First-principles data

[LDA] ordered Hf0.5Ti0.5O2 (I41/amd, tetragonal), (110) slab, 4.8 Å thick film (remark: doubtful: it includes the strain energy of another functional's geometry): surface energy γ = 1.35 J m⁻²